First-principles data

Calculations on RuCuO$_{4}$ (#30) with r2SCAN yield a lattice constant a of 4.869 Å, a lattice constant b of 4.396 Å and a lattice constant c of 5.641 Å.
Calculations on FePTe (001) (#14) (8.2 Å film) with PBEsol yield a surface energy of 1.25 J/m².
Calculations on BaFeAl$_{3}$ (#221) with HSE12s yield a density of states within about 0.4 eV of the Fermi level of 0.284 states/eV per atom.
With MACE-MPA-0 (machine-learned potential), we obtain for Ti$_{7}$Cu$_{3}$Al$_{4}$ (#99) an elastic constant C44 of 93.25 GPa and a Poisson's ratio (Hill average) of 0.309.
Calculations on the neutral Zr vacancy (V$_{\mathrm{Zr}}$) (14-fold site) in Zr$_{3}$IrN (#63) (30-atom cell) with PBEsol yield a density of states within about 0.4 eV of the Fermi level of 0.705 states/eV per atom.
Calculations on a neutral Te-on-S antisite defect (Te$_{\mathrm{S}}$) (site 1 of 3) in Ga$_{4}$TeS$_{3}$ (#156) (32-atom cell) with r²SCAN+D3(BJ) yield a calculated widest gap near the Fermi level of 0.550 eV and a calculated gap between filled and empty levels of 0.550 eV.
Calculations on the neutral Bi vacancy (V$_{\mathrm{Bi}}$) in K$_{4}$Ag$_{2}$SbBi (#38) (32-atom cell) with PBEsol (remark: doubtful: the moment doesn't fit the electron count, so bands are partly filled on this k-mesh) yield a net spin moment of the cell of 0.736 μB and a largest spin moment on one atom of 0.024 μB.
With MACE-MPA-0 (machine-learned potential), we obtain for Ru3PtGeSi3 (P4mm) a volume of 13.3 Å³ per atom.
With HSE06, we obtain for a 2D slab of P$_{2}$WO$_{8}$ (#164) (1 layer) an ionization energy of 11.00 eV.
Calculations on the neutral Sn vacancy (V$_{\mathrm{Sn}}$) (site 2 of 2) in Pb$_{3}$Sn$_{2}$S$_{4}$Se (#44) (30-atom cell, from the pure elements) with r2SCAN yield a formation energy of 0.87 eV.
With PBEsol, we obtain for RbMgMnCl$_{6}$ (100) (#5) (9.8 Å film) a largest spin moment on one atom of 3.562 μB.
With rev-vdW-DF2, we obtain for a 2D slab of NaCN$_{4}$H$_{3}$O (#51) (1 layer) an electron affinity of 2.09 eV.
With HSE06, we obtain for Y-site Sc (Sc$_{\mathrm{Y}}$) in yttrium tetraboride (#127) (1 in 8) a density of states within about 0.4 eV of the Fermi level of 0.096 states/eV per atom.
With HSE06, we obtain for the neutral In vacancy (V$_{\mathrm{In}}$) (9-fold site) in Y$_{3}$AgIn$_{5}$ (#157) (27-atom cell, from the pure elements) (remark: doubtful: it includes the strain energy of another functional's geometry) a formation energy of 1.24 eV.
With rMS-RPBEl, we obtain for PuCoAl (#189) (remark: doubtful) a density of states within about 0.4 eV of the Fermi level of 2.014 states/eV per atom, a spin polarisation near the Fermi level of 67.75 % and a largest spin moment on one atom of 4.923 μB.
With LDA, we obtain for KNaSr$_{2}$Br$_{6}$ (#146) a hole mass (harmonic mean over directions) of 1.019 m_e.
With r2SCAN, we obtain for AgGe$_{2}$AsP$_{2}$ (#9) a density of states within about 0.4 eV of the Fermi level of 0.113 states/eV per atom and an energy of mixing from AgGe2P3 and AgGe2As3 in the Cc structure of 17.05 meV/atom.
With PBEsol, we obtain for Fe-site Pd (Pd$_{\mathrm{Fe}}$) (4-fold site) in Fe$_{5}$B$_{2}$Si (#69) (1 in 20) a density of states within about 0.4 eV of the Fermi level of 0.886 states/eV per atom, a spin polarisation near the Fermi level of -39.51 %, a net spin moment of the cell of 30.15 μB and a largest spin moment on one atom of 1.931 μB.
Calculations on BaNiSi (P4/nmm) with PBEsol yield a volume of 25.7 Å³ per atom.
With r2SCAN, we obtain for Mg substituting for Al in Al6Ge5 (R-3c) (1 in 24) a calculated widest gap near the Fermi level of 0.550 eV and a calculated gap between filled and empty levels of 0.000 eV.
Calculations on Mn$_{3}$Fe$_{8}$Si$_{5}$ (#221) with TM yield a formation energy of -0.50 eV per atom.
With mBEEF, we obtain for CaYAgS3 (P21/m) a calculated widest gap near the Fermi level of 1.540 eV and a calculated gap between filled and empty levels of 1.540 eV.
With r²SCANh, we obtain for Bi$_{3}$SbSe$_{8}$ (#1) (remark: doubtful: it includes the strain energy of another functional's geometry) an energy of mixing from SbSe2 and BiSe2 in the C2/m structure of 1.208 meV/atom.
With LDA, we obtain for Ge-site Sb (Sb$_{\mathrm{Ge}}$) in MgYGe (#139) (1 in 10) (remark: doubtful: it includes the strain energy of another functional's geometry) a substitution energy of -0.46 eV.
With r2SCAN, we obtain for Zr$_{4}$Nb$_{4}$Bi$_{3}$Sb (#38) a calculated band gap of 0.00 eV.
Calculations on a neutral Cs vacancy in CsCu4Se3 (P4/mmm) (32-atom cell, from the pure elements) with PET-MAD-S 1.6 (machine-learned potential) yield a formation energy of 2.33 eV.
With HSE06, we obtain for In$_{4}$GaAlSb$_{6}$ (#156) a calculated widest gap near the Fermi level of 0.257 eV and a calculated gap between filled and empty levels of 0.257 eV.
With PBEsol, we obtain for Ba8SiGeBr8 (P-1) a formation energy of -1.74 eV per atom.
Calculations on Sn-site Ta (Ta$_{\mathrm{Sn}}$) (site 2 of 2) in Ba$_{4}$Sn$_{3}$O$_{10}$ (#139) (1 in 6) with r2SCAN yield a lattice constant a of 4.162 Å, a lattice constant c of 30.10 Å, a mean distance from the doped site to its 6 nearest neighbours of 2.004 Å and a change in volume per atom of 1.857 %.
Calculations on Sb-site In (In$_{\mathrm{Sb}}$) in Hf$_{5}$ZnSb$_{3}$ (#193) (8.33% In) with r2SCAN yield a density of states within about 0.4 eV of the Fermi level of 0.448 states/eV per atom.
Calculations on a (101) film of VCu2 (about 10 Å thick ({331} on the underlying cubic axes), with Au for the outermost Cu) with r2SCAN (remark: doubtful) yield a work function of 4.78 eV.
Calculations on the neutral I vacancy (V$_{\mathrm{I}}$) (site 1 of 2) in CoI$_{3}$ (#12) (32-atom cell, I-rich) with rVV10 (remark: doubtful: the reference from which the result counts may be unsound) yield a formation energy of 1.83 eV.